Relaxed structures from a DFT study of atomic Ir adsorbed on Al/Ir-terminated IrAl(110) precovered with 4.9 AlCl per nm²

They can include metastable forms and reference structures, such as a clean host or a free molecule. Learned potentials proposed many of the starting structures, and made any amorphous part.

A slab (Al37Cl5Ir33), relaxed in rev-vdW-DF2 with the first 32 atoms held:
75
Lattice="10.4141 0 0 -3.4714 9.8185 0 0 0 22.5" pbc="T T F"
Ir 0.868 1.227 6
Al 3.471 1.227 6
Ir 6.075 1.227 6
Al 8.678 1.227 6
Al 0 3.682 6
Ir 2.603 3.682 6
Al 5.207 3.682 6
Ir 7.81 3.682 6
Ir -0.868 6.136 6
Al 1.736 6.136 6
Ir 4.339 6.136 6
Al 6.943 6.136 6
Al -1.736 8.591 6
Ir 0.868 8.591 6
Al 3.471 8.591 6
Ir 6.075 8.591 6
Al 0 0 8.126
Ir 2.603 0 8.126
Al 5.207 0 8.126
Ir 7.81 0 8.126
Ir -0.868 2.455 8.126
Al 1.736 2.455 8.126
Ir 4.339 2.455 8.126
Al 6.943 2.455 8.126
Al -1.736 4.909 8.126
Ir 0.868 4.909 8.126
Al 3.471 4.909 8.126
Ir 6.075 4.909 8.126
Ir -2.603 7.364 8.126
Al 0 7.364 8.126
Ir 2.603 7.364 8.126
Al 5.207 7.364 8.126
Ir 0.878 1.224 10.239
Ir 6.109 1.217 10.227
Ir 2.606 3.684 10.225
Ir 7.843 3.661 10.227
Ir -0.868 6.119 10.197
Al -1.749 8.57 10.245
Ir 0.889 8.579 10.219
Ir 6.042 8.6 10.244
Al 3.481 1.249 10.251
Al 8.691 1.233 10.287
Al 0.006 3.677 10.267
Al 5.225 3.699 10.265
Al 1.746 6.13 10.277
Al 6.935 6.109 10.25
Ir 4.304 6.163 10.251
Al 3.473 8.577 10.293
Ir 4.351 2.42 12.344
Ir 0.893 4.949 12.339
Ir 6.104 4.911 12.283
Ir -2.564 7.326 12.326
Al 0.008 7.341 12.327
Ir -0.786 9.767 12.309
Al 1.751 9.811 12.331
Ir 9.52 2.448 12.377
Al 6.964 9.737 12.377
Al 6.903 2.498 12.501
Al 1.742 2.551 12.491
Al 3.534 4.852 12.507
Ir 2.634 7.341 12.544
Al 5.282 7.322 12.519
Ir 4.326 9.81 12.48
Al -1.703 4.909 12.589
Ir 1.057 1.026 14.338
Al -1.734 8.495 14.345
Al 3.545 1.226 14.365
Al 8.891 1.174 14.352
Al 1.458 6.022 14.448
Al 3.323 8.693 14.501
Cl 5.192 0.271 15.716
Cl -0.338 7.241 15.688
Cl 2.316 5.138 16.181
Cl 4.504 8.182 16.204
Cl -0.476 1.453 16.28

A slab (Al37Cl5Ir33), relaxed in rev-vdW-DF2 with the first 32 atoms held:
75
Lattice="10.4141 0 0 -3.4714 9.8185 0 0 0 22.5" pbc="T T F"
Ir 0.868 1.227 6
Al 3.471 1.227 6
Ir 6.075 1.227 6
Al 8.678 1.227 6
Al 0 3.682 6
Ir 2.603 3.682 6
Al 5.207 3.682 6
Ir 7.81 3.682 6
Ir -0.868 6.136 6
Al 1.736 6.136 6
Ir 4.339 6.136 6
Al 6.943 6.136 6
Al -1.736 8.591 6
Ir 0.868 8.591 6
Al 3.471 8.591 6
Ir 6.075 8.591 6
Al 0 0 8.126
Ir 2.603 0 8.126
Al 5.207 0 8.126
Ir 7.81 0 8.126
Ir -0.868 2.455 8.126
Al 1.736 2.455 8.126
Ir 4.339 2.455 8.126
Al 6.943 2.455 8.126
Al -1.736 4.909 8.126
Ir 0.868 4.909 8.126
Al 3.471 4.909 8.126
Ir 6.075 4.909 8.126
Ir -2.603 7.364 8.126
Al 0 7.364 8.126
Ir 2.603 7.364 8.126
Al 5.207 7.364 8.126
Ir 0.872 1.231 10.212
Ir 6.089 1.204 10.228
Ir 2.623 3.659 10.215
Ir 7.81 3.698 10.22
Ir 4.356 6.129 10.235
Ir -0.898 6.161 10.237
Ir 0.875 8.589 10.227
Al 3.476 1.229 10.259
Al 8.69 1.237 10.269
Al 0.013 3.688 10.252
Al 5.201 3.674 10.266
Al 1.729 6.113 10.26
Al 6.958 6.145 10.271
Al -1.727 8.592 10.273
Al 3.466 8.579 10.277
Ir 6.076 8.59 10.258
Al 6.952 2.448 12.332
Ir 0.857 4.867 12.275
Ir 2.601 7.385 12.345
Ir -0.883 9.804 12.328
Al 0.01 0.014 12.391
Ir 9.551 2.425 12.356
Ir 4.372 2.465 12.368
Al 3.387 4.864 12.429
Ir 6.162 4.871 12.354
Al 5.276 7.369 12.4
Al 5.138 0.018 12.503
Ir 7.794 0.007 12.461
Al -1.676 4.841 12.518
Al 0.081 7.319 12.463
Ir -2.535 7.351 12.508
Al 1.731 2.42 12.584
Ir 4.461 6.006 14.317
Al 3.551 8.426 14.33
Al 8.661 1.421 14.406
Al 5.246 3.611 14.396
Al -1.587 8.777 14.386
Al 6.881 6.159 14.488
Cl 6.886 2.364 15.686
Cl 9.873 0.452 15.925
Cl 8.028 5.682 16.216
Cl 3.677 7.415 16.282
Cl -0.728 8.815 16.309

A slab (Al37Cl5Ir33), relaxed in rev-vdW-DF2 with the first 32 atoms held:
75
Lattice="10.4141 0 0 -3.4714 9.8185 0 0 0 22.5" pbc="T T F"
Ir 0.868 1.227 6
Al 3.471 1.227 6
Ir 6.075 1.227 6
Al 8.678 1.227 6
Al 0 3.682 6
Ir 2.603 3.682 6
Al 5.207 3.682 6
Ir 7.81 3.682 6
Ir -0.868 6.136 6
Al 1.736 6.136 6
Ir 4.339 6.136 6
Al 6.943 6.136 6
Al -1.736 8.591 6
Ir 0.868 8.591 6
Al 3.471 8.591 6
Ir 6.075 8.591 6
Al 0 0 8.126
Ir 2.603 0 8.126
Al 5.207 0 8.126
Ir 7.81 0 8.126
Ir -0.868 2.455 8.126
Al 1.736 2.455 8.126
Ir 4.339 2.455 8.126
Al 6.943 2.455 8.126
Al -1.736 4.909 8.126
Ir 0.868 4.909 8.126
Al 3.471 4.909 8.126
Ir 6.075 4.909 8.126
Ir -2.603 7.364 8.126
Al 0 7.364 8.126
Ir 2.603 7.364 8.126
Al 5.207 7.364 8.126
Ir 0.878 1.224 10.239
Ir 6.083 1.226 10.221
Ir 2.601 3.68 10.22
Ir 7.811 3.681 10.231
Ir -0.891 6.141 10.215
Ir 4.346 6.132 10.22
Ir 0.866 8.605 10.216
Ir 6.085 8.576 10.239
Al 3.479 1.238 10.259
Al 8.678 1.235 10.287
Al 0.005 3.68 10.27
Al 5.206 3.677 10.264
Al 1.747 6.131 10.272
Al 6.94 6.128 10.272
Al -1.733 8.594 10.261
Al 3.466 8.586 10.27
Ir 4.325 2.401 12.335
Ir 0.896 4.951 12.343
Al 0.019 7.359 12.335
Ir 7.814 0.029 12.364
Ir 9.518 2.455 12.366
Ir 6.1 4.945 12.354
Ir -2.568 7.327 12.45
Ir 2.587 7.313 12.355
Al 5.124 7.398 12.45
Al 6.946 9.747 12.377
Ir -0.782 9.784 12.356
Al 6.883 2.498 12.497
Al 1.717 2.555 12.513
Al -1.661 4.859 12.478
Al 3.531 4.859 12.508
Al 1.801 9.765 12.503
Ir 0.974 1.016 14.347
Al 8.748 1.139 14.305
Al 6.826 6.059 14.34
Al 3.456 1.432 14.435
Al 1.624 6.211 14.391
Al -1.618 8.575 14.426
Cl -0.097 7.424 15.705
Cl 2.672 5.395 16.057
Cl 4.612 1.207 16.209
Cl 9.784 1.186 16.26
Cl 6.793 6.3 16.431

A slab (Al37Cl5Ir32), relaxed in rev-vdW-DF2 with the first 32 atoms held:
74
Lattice="10.4141 0 0 -3.4714 9.8185 0 0 0 22.5" pbc="T T F"
Ir 0.868 1.227 6
Al 3.471 1.227 6
Ir 6.075 1.227 6
Al 8.678 1.227 6
Al 0 3.682 6
Ir 2.603 3.682 6
Al 5.207 3.682 6
Ir 7.81 3.682 6
Ir -0.868 6.136 6
Al 1.736 6.136 6
Ir 4.339 6.136 6
Al 6.943 6.136 6
Al -1.736 8.591 6
Ir 0.868 8.591 6
Al 3.471 8.591 6
Ir 6.075 8.591 6
Al 0 0 8.126
Ir 2.603 0 8.126
Al 5.207 0 8.126
Ir 7.81 0 8.126
Ir -0.868 2.455 8.126
Al 1.736 2.455 8.126
Ir 4.339 2.455 8.126
Al 6.943 2.455 8.126
Al -1.736 4.909 8.126
Ir 0.868 4.909 8.126
Al 3.471 4.909 8.126
Ir 6.075 4.909 8.126
Ir -2.603 7.364 8.126
Al 0 7.364 8.126
Ir 2.603 7.364 8.126
Al 5.207 7.364 8.126
Ir 0.889 1.219 10.242
Ir 6.101 1.211 10.245
Al -0.005 3.687 10.247
Ir 2.604 3.68 10.223
Ir 7.832 3.668 10.216
Ir -0.872 6.132 10.218
Al 6.933 6.111 10.25
Ir 4.299 6.169 10.248
Ir 6.048 8.601 10.247
Al 3.472 1.233 10.264
Al 8.678 1.233 10.262
Al 5.226 3.704 10.257
Al 1.737 6.128 10.26
Al -1.74 8.584 10.265
Ir 0.875 8.588 10.261
Al 3.476 8.588 10.281
Ir 4.318 2.429 12.338
Ir 9.507 2.443 12.344
Ir 0.886 4.937 12.335
Ir 6.104 4.916 12.285
Ir -2.583 7.362 12.341
Al 5.2 0.015 12.359
Al 1.664 2.513 12.44
Al 3.544 4.841 12.442
Al -0.001 7.339 12.362
Al -3.456 9.812 12.352
Ir 2.6 0.006 12.499
Al 6.883 2.508 12.475
Ir 2.628 7.345 12.515
Al 5.283 7.319 12.49
Ir 4.344 9.816 12.498
Al -1.723 4.916 12.571
Al -1.783 8.412 14.344
Al 8.895 1.327 14.351
Al 3.514 1.416 14.358
Al 1.665 5.908 14.363
Al 3.352 8.679 14.409
Cl 9.471 1.082 16.354
Cl 3.263 1.746 16.408
Cl 1.83 5.594 16.424
Cl -1.474 8.027 16.38
Cl 2.794 9.121 16.38
